Calculated properties

With r2SCAN, we obtain for a free-standing 0.72 nm thick (110) film of Al3Sc in Pm-3m (5 atomic layers, both faces Al-terminated, with 4.2 F atoms/nm² adsorbed in an ordered layer on the top face) a relaxed d_1,2 (top layer = 1) of 1.395 Å, a relaxed d_2,3 (top layer = 1) of 1.481 Å and a relaxed d_3,4 (top layer = 1) of 1.509 Å.

Calculations on an In atom (neighbours O at 2.06, 2.08, 2.10, 2.21 and 2.40 Å; nearest metal Ga at 3.00 Å; 4.39 Å from the defect) at an O vacancy holding one H (charge 0; as H on metal; the missing O was bonded to 2 In and 1 Ga; nearest metals In at 1.9 Å, Ga at 2.0 Å, In at 2.2 Å, Zn at 3.9 Å and Zn at 3.9 Å) in a-InGaZnO4 at a low density of 5.53 g/cm³ with LAK on r2SCAN geometries (remark: not checked against measurements; a learned potential made the glass; the isotropic part lacks core polarization; this form is never the stable one in HSE06) yield an A_iso(¹¹⁵In) of 77.0 MHz, a ¹¹⁵In hyperfine interaction along the principal axis of weakest coupling of 76.0 MHz, a ¹¹⁵In A-tensor principal value (middle by absolute value) of 77.0 MHz and a principal ¹¹⁵In hyperfine coupling constant of greatest magnitude of 78.0 MHz.

With DD-r2SCAN, we obtain for ruthenium substituting for gallium in GaN (gallium nitride) (lowest-energy structure taken separately for each charge) (remark: not checked against measurements) a defect relaxation volume for q = 0 of 3.6 Å³, a strain derivative of the formation energy in charge state 0 under tensile biaxial strain in the (001) plane of -130 meV/%, a strain derivative of the defect formation energy for uniaxial stress along [100] (tensile strain positive), charge state 0, minimum over defect orientations of -84 meV/% and a rate of change of the formation energy with uniaxial-stress tensile strain along [100], q = 0, highest value over orientations of -23 meV/%.

With ωB97M-V//ωB97X-D3(BJ), we obtain for the gas-phase dissociation i-C3F7CN⁺ (much stretched) → i-C3F7⁺ + CN (parent molecule: heptafluoroisobutyronitrile) (remark: not checked against measurements; DFT may falsely share the charge between the ion's pieces) a dissociation energy D_0 of 2.49 eV.